the bond-breaking step HCOOH* → HCOO* + hydrogen adatom on ruthenium (10-15) with a preadsorbed C2H5 density of 5.9 nm⁻² (1.35 nm² cell) was studied in harmonic transition-state theory on RPBE//rev-vdW-DF2 (remark: the layer has a lower arrangement that the search missed; the layer rearranges into a higher form than its reference, and a lower one may exist; the search may have missed a lower arrangement of the layer; any barrier to entering the layer is left out), where its log10(reaction probability per collision from the gas) at 300 °C, site blocking by the layer ignored equals -13.2.